r²SCAN gives Hg on the Al site in Pt₇Al (space group Fm-3m, No. 225) (1 in every 4 substituted) an energy of substitution of 2.38 eV. optPBE-vdW gives Rh₅Pd (space group P4/mmm, No. 123) (remark: doubtful: it includes the strain energy of another functional's geometry) an E_form of 0.04 eV per atom. GGA-PBEsol gives MgCd₂ZnTe₃S (space group Cm, No. 8) a cell volume per atom of 29.7 Å³ per atom. r2SCAN+rVV10 predicts that the (0 0 1) surface plane of Sn₂Se₃ (space group Pnma, No. 62) (14.3 Å thin film) has an IP of 5.36 eV. r²SCAN gives the (1 0 0) surface plane of CdHg₂ZnS₄ (space group I-42m, No. 121) (5.7 Å thin film) an IP of 6.36 eV. r²SCAN gives Bi on the Se site in cinnabar-type HgSe (1 in every 12 substituted) a calculated highest occupied to lowest unoccupied eigenvalue gap of 0.170 eV. GGA-PBEsol predicts that Al substituting for V in Ni3V2O8 (space group Cmce) (1 in 4) has an energy of substitution of 1.12 eV. mBEEF gives a neutral vacancy on the In sublattice (site 1 of 5) in In₁₂GaSn₃ (space group P4/mmm, No. 123) (32-atom supercell, elemental reference states) (remark: doubtful: it includes the strain energy of another functional's geometry) an E_form of 0.13 eV. HSE06 gives Zn on the Cd site in CsMg₂Cd₂As₃ (space group Pmmm, No. 47) (1 in every 8 substituted) a calculated widest band gap in the vicinity of the Fermi level of 1.357 eV and a calculated highest occupied to lowest unoccupied eigenvalue gap of 1.357 eV. r²SCAN gives the (1 0 0) surface plane of SrCu₂AsSb (space group P4/nmm, No. 129) (8.8 Å thin film) a surface energy of 0.70 J m⁻². SevenNet-0 (machine-learned potential) predicts that Mo on the Sn site in ZrSnS₄ (space group Pmn2₁, No. 31) (1 in every 4 substituted) (remark: doubtful: it includes the strain energy of another functional's geometry) has an energy of substitution of -0.23 eV. HSE06 gives S substituting for Te in LaTlSeTe (space group R3m) (14.3% S) a calculated widest band gap in the vicinity of the Fermi level of 2.002 eV and a calculated highest occupied to lowest unoccupied eigenvalue gap of 2.002 eV. EAM (force field) predicts that the (10-10) surface of Ti3Co2Cu3 (space group P-62m) (11.2 Å film) has a surface energy of 1.69 J m⁻². r²SCAN predicts that a neutral vacancy on the C sublattice (site 2 of 5) in TaMo₂Si₂C₅ (space group P3m1, No. 156) (40-atom supercell, elemental reference states) has an E_form of 0.57 eV. r²SCAN gives the (1 0 0) surface plane of ZrCoGe (space group P4/nmm, No. 129) (9.5 Å thin film) an electronic DOS in a window of about ±0.2 eV centered on the Fermi energy of 0.642 states/eV per atom. GGA-PBEsol gives In on the Si site (site 1 of 2) in LaYSiO₅ (space group Pc, No. 7) (1 in every 4 substituted) a total spin moment per cell of 1 Bohr magnetons and a maximum spin magnetic moment on a single atom of 0.463 Bohr magnetons. r²SCAN gives Cr₈B₃C (space group C2, No. 5) an electronic DOS in a window of about ±0.4 eV centered on the Fermi energy of 0.750 states/eV per atom and an enthalpy of mixing ΔH_mix from the Fddd end members Cr₂B and Cr₂C of -13.66 meV per atom. PET-OMat-S (machine-learned potential) gives the (1 0 1) surface plane of Ba₈Mg (space group I4/mmm, No. 139) (9.0 Å thin film) a surface energy of 0.25 J m⁻². r²SCAN predicts that the (100) surface of WCrB2 (space group I41md) (4.5 Å film) (remark: doubtful) has a work function φ of 4.64 eV. GGA-PBEsol predicts that a neutral W-on-Ga antisite in WGa4 (space group Im-3m) (25-atom cell) (remark: doubtful: the moment doesn't fit the electron count, so bands are partly filled on this k-mesh) has a total spin moment per cell of 2.832 Bohr magnetons and a maximum spin magnetic moment on a single atom of 1.334 Bohr magnetons. r2SCAN+rVV10 predicts that Y₃Si (space group Pnma, No. 62) has an electronic DOS in a window of about ±0.4 eV centered on the Fermi energy of 1.095 states/eV per atom. r2SCAN+rVV10 gives the (1 0 0) surface plane of MnPtCu₂ (space group I4/mmm, No. 139) (7.4 Å thin film) (remark: doubtful: it includes the strain energy of another functional's geometry) a surface energy of 2.13 J m⁻². r2SCAN+SOC gives neutral antisite Ga on the P sublattice (site 1 of 6) in Ga₇P₆As (space group R3m, No. 160) (42-atom supercell, elemental reference states) (remark: doubtful: it includes the strain energy of another functional's geometry) an E_form of 2.82 eV. r²SCAN predicts that the (0 1 0) surface plane of PbCdSn₂Te₄ (space group C2/m, No. 12) (11.1 Å thin film) has an IP of 4.49 eV.